At the PET-OMAD-S (machine-learned potential) level, a neutral bismuth antisite on the magnesium site (BiMg) (site 3 of 5) in BiInMg14 [P4/mmm, #123] (32-atom cell, chemical potentials of the pure elements) shows a formation energy E_f of 0.1 eV.
According to r2SCAN, a neutral N vacancy (site 3 of 4) in Sn3Ge2SiN8 [R3m] (56-atom cell, from the pure elements) has a formation energy E_f of 2.3 eV.